Simulation summary

DFT-r2SCAN gives Ga12PdU4 (space group Im-3m, #229) an energy of formation of -0.48 eV/atom.
DFT-r2SCAN gives Ir2Rh2CoCa2B4 (space group Fmmm, #69) an energy of formation of -0.59 eV/atom.
DFT-r2SCAN gives SrLiN (space group Pnma, #62) an energy of formation of -0.61 eV/atom.
DFT-r2SCAN gives PdCo2Y3 (space group P4/mmm, #123) an energy of formation of -0.38 eV/atom.